First-principles data

formula & symmetry & functional & result \\
\hline
Sr2Cu2ThSe5 & C2/m & derived from AMSET without the carriers' screening of phonons (r2SCAN's bands fitted to HSE06's, with spin-orbit coupling), and from the phonons' Boltzmann equation (r2SCAN+rVV10) & figure of merit zT at 600 K and optimal hole doping, with κ_l scaled from its 300 K value 0.314 \\
Ti2Nb3Mo4 & P-3m1 & vdW-DF-cx & magnetic moment per atom 0.0 Bohr magnetons per atom \\
MgCdSeS & P3m1 & DFT (r2SCAN) & aa component of the lattice thermal conductivity tensor at 300 K (BTE with r2SCAN force constants) 10.70 W/m-K; lattice contribution to the thermal conductivity along b at 300 K (Boltzmann transport, r2SCAN meta-GGA) 10.70 W/m-K; κ_L,c(300 K) from DFT (r2SCAN) + phonon BTE 7.70 W/m-K; cutoff MFP giving half of the total lattice thermal conductivity at 300 K by the BTE with the r2SCAN meta-GGA 41.1 nm; direction-averaged phonon thermal conductivity of the isotopically pure crystal at 300 K from the Boltzmann transport equation with r2SCAN 10.03 W/m-K; four-phonon contribution to the total scattering rate of heat-carrying phonons at 300 K (BTE, r2SCAN) 19.0 % \\
InSe2 & P21/c & r2SCAN's bands fitted to HSE06's (with spin-orbit coupling) & HSE06+SOC band gap of the bands used 1.09 eV \\